DFT (PBE) gives a (110)-oriented surface of chalcopyrite copper gallium diselenide (6.0 Å thick) a mean distance to the nearest neighbour of 2.399 Å, a distance between the film's outermost nuclei of 4.617 Å and a shortest distance between two atoms of 2.368 Å.

GFN1-xTB (tight binding) predicts that AlB3N2P2 (P21/m, No. 11) has a volume of 13 Å³ per atom.

DFT (PBE) predicts that substitutional Ag (AgOs) in hcp osmium (6.25% Ag doping, +1.5% biaxial strain in the (0001) plane) has a density of states within about 0.4 eV of the Fermi level of 0.730 states/eV per atom.

DFT (PBEsol) gives substitutional Zn on the Ni site (ZnNi) in CoNiAl3 (R3m, No. 160) (doped with 14.3% zinc) a density of states within about 0.4 eV of the Fermi level of 0.784 states/eV per atom, a spin polarisation near the Fermi level of -29.45 % and a largest spin moment on one atom of 1.138 μB.

PET-OMAD-S (machine-learned potential) predicts that ordered Ge0.5Si2.5N4 (Pm, No. 6) has a formation energy of -1.1 eV per atom.

DFT-LDA predicts that GaAlO3 (Cm, No. 8) (remark: doubtful: it includes the strain energy of another functional's geometry) has a formation energy of -2.7 eV per atom.

rev-vdW-DF2 gives a 2D slab of ordered GeS0.5Se0.5 (P21/m, No. 11) (2 ML) an electron affinity of 3.7 eV.

DFT (PBE) gives the (001) surface of MnS2 (Pa-3) (5.4 Å film) (remark: doubtful: it includes the strain energy of another functional's geometry) a surface energy of 0.6 J/m².

r2SCAN+D3(BJ) gives Se substituting for Sb in Al4SbAs3 (P-43m) (1 in 4) (remark: doubtful) a net spin moment of the cell of 0.002 μB and a largest spin moment on one atom of 0.000 μB.

r2SCAN meta-GGA predicts that a (100)-oriented surface of nickel monoaluminide (C2/m, No. 12) (5.3 Å thick) has a calculated band gap of 0.0 eV. Measurements on bulk NiAl (CsCl structure, Pm-3m) find a band gap of 0 eV (metallic, no gap).

DFT (PBE) gives WPt (P4/mmm, No. 123) a lattice constant a of 2.738 Å and a lattice constant c of 4.151 Å.

DFT (PBE) gives CdZnO2 (Cm) a volume of 14 Å³ per atom.

DFT (PBE) gives Mg3Sn (Cmmm, No. 65) a bulk modulus of 42 GPa.

rSCAN predicts that a (110)-oriented surface of Fe2PtCo (Pmmm, No. 47) (6.3 Å thick) has a net magnetic moment of 2.1 μB per atom.

DFT (PBE) gives FeCoNi (I4mm) a formation energy of 0.0 eV per atom.

DFT (PBE) gives a (11-20) slab of GaAl2Sb3 (thickness ≈ 9 Å, indexed as {110} in the underlying cubic cell) a calculated smallest direct gap of 1.107 eV.

DFT (PBE) predicts that HfZrC2 (P4/mmm) has a density of states within about 0.4 eV of the Fermi level of 0.154 states/eV per atom.

PBE+D3(BJ) predicts that ordered Sb2Se0.5Te2.5 (P2/m, No. 10) has a lowest optical phonon at the zone centre (negative if imaginary) of 43.41 cm⁻¹.

DFT (PBEsol) predicts that Cs3Rb3Cl3IBr2 (Cmm2) has a bulk modulus of 17 GPa.

r2SCAN+SOC gives Ga7P4Sb3 (R3, No. 146) a volume of 24 Å³ per atom.

DFT (PBE) predicts that a (11-20)-oriented surface of Al2BAs3 (P3m1, No. 156) (7.7 Å thick) has a surface energy of 0.5 J/m².

SevenNet-0 (machine-learned potential) predicts that Sn3HgSeTe3 (Amm2, No. 38) has a shear modulus (Hill average) of 12.93 GPa, a Young's modulus (Hill average) of 32.48 GPa and a highest zone-centre vibration of the computed cell of 128.7 cm⁻¹.

DFT (PBE) predicts that a neutral Ti vacancy in TiPdGe (P31m) (27-atom cell) has a mean outward shift of the defect site's first shell of neighbours of 0.009 Å and a largest shift of a host atom of 0.540 Å.

r2SCAN meta-GGA gives a neutral Si antisite on the Ni site (SiNi) (site 2 of 4) in Pt3Ni5Si8 (Cm, No. 8) (32-atom supercell) a density of states within about 0.4 eV of the Fermi level of 0.285 states/eV per atom.

DFT (PBEsol) predicts that a (110)-oriented surface of AuGaAl (P4mm, No. 99) (10.8 Å thick) has a mean distance to the nearest neighbour of 2.576 Å, a distance between the film's outermost nuclei of 8.883 Å and a shortest distance between two atoms of 2.449 Å.

DFT (PBE) predicts that a (001)-oriented surface of CsBSe3 (P21/c, No. 14) (6.1 Å thick) has an electron affinity of 2.9 eV.

r2SCAN meta-GGA gives the (100) surface of CaPd2Ge2 (I4/mmm) (8.7 Å film) a density of states within about 0.2 eV of the Fermi level of 0.545 states/eV per atom.

DFT (PBEsol) predicts that a neutral In-site vacancy (VIn) (site 1 of 4) in In2GaN3 (P3m1, No. 156) (supercell size: 36 atoms, reference: pure elements) has a formation energy of 6.2 eV.

SevenNet-l3i5+D3(BJ) (machine-learned potential) gives ZnI2O6 (P3, No. 143) a formation energy of -0.7 eV per atom.

DFT (PBE) predicts that Sr2HfSnO6 (I4/m) has a volume of 14 Å³ per atom.

r2SCAN meta-GGA gives BaSr2Ti3O9 (P-3m1) a formation energy of -3.4 eV per atom.

DFT (PBEsol) gives the (100) surface of Li2CaGeO4 (I-42m) (5.1 Å film) an electron affinity of 3.5 eV.